{"compound": "WMoTaC3", "space_group": "P-6, No. 174", "method": "r2SCAN", "crystallographic density D_x [g cm⁻³]": 12.81, "mean nearest-neighbor separation [Å]": 2.209, "a-axis lattice constant [Å]": 5.115, "unit-cell parameter c [Å]": 2.841, "mean distance d_avg of the 6 nearest atoms from the Ta site [Å]": 2.245}
{"compound": "Ti3W3Al2C4", "space_group": "P3m1", "method": "r2SCAN", "crystallographic density D_x [g cm⁻³]": 9.060, "mean nearest-neighbor separation [Å]": 2.225, "a-axis lattice constant [Å]": 3.003, "unit-cell parameter c [Å]": 18.70, "mean distance d_avg of the 3 nearest atoms from the W site [Å]": 2.117}
{"compound": "CrSbF6", "space_group": "R-3, No. 148", "method": "r2SCAN", "crystallographic density D_x [g cm⁻³]": 4.145, "mean nearest-neighbor separation [Å]": 1.950, "mean distance d_avg of the 6 nearest atoms from the Cr site [Å]": 1.914}
{"compound": "TiPtSi", "space_group": "P-62m, No. 189", "method": "r2SCAN", "crystallographic density D_x [g cm⁻³]": 10.13, "mean nearest-neighbor separation [Å]": 2.492, "a-axis lattice constant [Å]": 6.382, "unit-cell parameter c [Å]": 3.778, "minimum distance from Pt to any other atom [Å]": 2.394}
{"compound": "RbNa2NbO4", "space_group": "I-42m, No. 121", "method": "PBEsol", "crystallographic density D_x [g cm⁻³]": 3.588, "mean nearest-neighbor separation [Å]": 2.099, "a-axis lattice constant [Å]": 5.908, "unit-cell parameter c [Å]": 7.647, "mean distance d_avg of the 4 nearest atoms from the Na site [Å]": 2.325}
{"compound": "β-BaZrP2O8", "method": "HSE06", "crystallographic density D_x [g cm⁻³]": 3.813, "mean nearest-neighbor separation [Å]": 1.687, "a-axis lattice constant [Å]": 5.267, "unit-cell parameter c [Å]": 7.587}
{"compound": "BaLaAg2Sb2", "space_group": "P-3m1, No. 164", "method": "r2SCAN", "crystallographic density D_x [g cm⁻³]": 6.903, "mean nearest-neighbor separation [Å]": 3.003, "a-axis lattice constant [Å]": 4.771, "unit-cell parameter c [Å]": 8.977, "mean distance d_avg of the 3 nearest atoms from the Ag site [Å]": 2.767}
{"compound": "Sc2CdO4", "space_group": "R3m, No. 160", "method": "r2SCAN", "crystallographic density D_x [g cm⁻³]": 4.754, "mean nearest-neighbor separation [Å]": 2.087, "a-axis lattice constant [Å]": 3.426, "unit-cell parameter c [Å]": 27.46, "mean distance d_avg of the 4 nearest atoms from the Cd site [Å]": 2.178}